When trichloro(cyclopentadienyl)hafnium adsorbed on a full inhibitor layer of butanethiol (bound by BuSH + OH* → C4H9S* + H2O; 3.3 per nm²), less one molecule per cell, on amorphous HfO₂ surface with an OH density of 6.7 nm⁻² (1.19 nm² slab cell, gas phase at 10 Pa) is calculated with transition-state theory on rev-vdW-DF2//r²SCAN+rVV10 (remark: not checked against measurements; one patch of a glass that a learned potential made; with estimated vibrations), the log10 of the equilibrium fractional coverage by the intact molecule, ignoring reactions (250 °C) is -1.7.

We ran transition-state theory on optB88-vdW//r²SCAN+rVV10 on H2 adsorbed on a full inhibitor layer of thiophene (bound by thiophene → C4H3S* + ½ H2; 3.9 per nm²) on TiN(100) (clean surface) (1.78 nm² slab cell, gas phase at 10 Pa) (remark: r2SCAN+rVV10 missed its lab check on layers' densities and losses) and found that its log10 of the equilibrium fractional coverage by the intact molecule, ignoring reactions (250 °C) is -8.6.

When tetrakis(dimethylamido)hafnium adsorbed on a full inhibitor layer of CF3C2H4SH (bound by CF3C2H4SH → C3H4SF3* + ½ H2; 5.7 per nm²), less one molecule per cell, on pristine Ru(0001) (1.57 nm² slab cell, gas phase at 10 Pa) is calculated with transition-state theory on optB88-vdW//r²SCAN+rVV10 (remark: not checked against measurements; the reference layer relaxed to a lower form; with estimated vibrations), the log10 of the equilibrium fractional coverage by the intact molecule, ignoring reactions (250 °C) is -8.9.

When MoCl5 adsorbed on a full inhibitor layer of butanethiol (bound by BuSH → C4H9S* + ½ H2; 6.1 per nm²), less one molecule per cell, on pristine W(110) (1.48 nm² slab cell, gas phase at 10 Pa) is calculated with transition-state theory on optB88-vdW//r²SCAN+rVV10 (remark: not checked against measurements; it binds more strongly between the inhibitors; the adsorbed precursor is ionized, so this holds only at about one per cell; the reference layer relaxed to a lower form; with estimated vibrations), the log10 of the equilibrium fractional coverage by the intact molecule, ignoring reactions (400 °C) is 0.0.

We ran transition-state theory on r²SCAN+rVV10 on pentakis(dimethylamido)tantalum adsorbed on a full inhibitor layer of bis(dimethylamino)dimethylsilane (bound by SiMe2(NMe2)2 → SiC4H12N* + C2H6N*; 1.3 per nm²) on distorted bare cubic TaN(100) surface (1.54 nm² slab cell, gas phase at 10 Pa) (remark: not checked against measurements; its electronic state is in doubt; the ideal slab's distortion is peculiar to this cell; with estimated vibrations) and found that its log10 of the equilibrium fractional coverage by the intact molecule, ignoring reactions (250 °C) is -8.1.

When hydridodimethylaluminium adsorbed on a full inhibitor layer of (dimethylamino)trimethylsilane (bound by SiMe3(NMe2) + H* → SiC3H9* + C2H7N; 2.8 per nm²), less one molecule per cell, on amorphous SiO2 with 4.1 OH per nm² (1.45 nm² cell, gas at 10 Pa) is calculated with transition-state theory on r²SCAN+rVV10 (remark: not checked against measurements; one patch of a glass that a learned potential made; the slab has a lower form; with estimated vibrations), the log10 of the equilibrium fractional coverage by the intact molecule, ignoring reactions (250 °C) is -5.4.

We ran transition-state theory on optB88-vdW//r²SCAN+rVV10 on MoO2Cl2 adsorbed on Cu(100), with half a layer of Cl in fourfold hollows (c(2×2)) (1.01 nm² cell, gas at 10 Pa) (remark: not checked against measurements) and found that its log10 of the equilibrium fractional coverage by the intact molecule, ignoring reactions (250 °C) is -8.5.